Compound  Case  Theory  Remark  Adsorption energy prior to reaction, negative for binding [eV]  net reaction energy including product desorption, from separated reactants to separated products [eV]  Reaction energy for the lowest-energy site found, between separated reactants and separated products [eV]  Energy of the adsorbed products relative to the separated reactants, before desorption [eV]  Desorption energy of the gas-phase product [eV]
α-cristobalite SiO2(101) with 4.9 single silanols per nm²  reaction O-WCl4* + Si2H6 → O-WHCl3* + SiH2(SiH3)Cl (ligand swap with a co-reactant; following O-H* + WCl5 → O-WCl4* + HCl; the grafted W is bonded to one O and one OH of the surface), 1.63 nm² cell  HSE06-D3(BJ)//r2SCAN+rVV10  not checked against measurements; the reference surface relaxed to a lower form  -0.46  0.22  0.28  -0.41  0.63